DFT results

LaAg₃Ga (I4mm, tetragonal); MS1; mean atomic volume: 21 Å^3/atom
Sn3Si2Ge2C3 (Cm); SG4; mean atomic volume: 17 Å^3/atom